Simulation summary

crystal & space group & case & method & ¹⁷O A-tensor eigenvalue of smallest magnitude [MHz] & ¹⁷O principal hyperfine coupling constant (middle by magnitude) [MHz] & principal component of A(¹⁷O) with the largest absolute value [MHz] & core-polarization contribution to the ¹⁷O isotropic hyperfine coupling constant [MHz] \\
\hline
baddeleyite (ZrO$_{2}$) & - & zirconium-site iron, charge -2, spin 2, about C1 symmetry, nucleus: O with 3 Zr at 2.11 to 2.21 Å and 1 Fe at 2.24 Å, 2.24 Å from the atom with the most spin, mean of 2 alike & hybrid DFT (HSE06) & -5.44 & -5.94 & -9.56 & 0.58 \\
monoclinic HfO2 & P21/c & Ca on Hf's site next to N on O's site, charge -2, spin 1/2, on the O site with 4 Hf at a mean 2.20 Å, about C1 symmetry, nucleus: O with 4 Hf at 2.11 to 2.30 Å, 2.6 Å from the atom with the most spin & hybrid DFT (HSE06) & -7.62 & -7.73 & -21.3 & 3.39 \\